Task: estimate the hybrid DFT (HSE06) result for calcium lanthanum zirconium oxide (CaLa2ZrO6) in R3.
Answer: calculated Eg^dir 6.206 eV